DFT results

At the r2SCAN+U level, jimboite (Mn3(BO3)2) shows a square root of the per-axis mean-square displacement (MSD) of Mn at 298 K of 0.085 Å, a square root of the per-axis mean-square displacement (MSD) of B at 298 K of 0.074 Å and a square root of the per-axis mean-square displacement (MSD) of O at 298 K of 0.084 Å.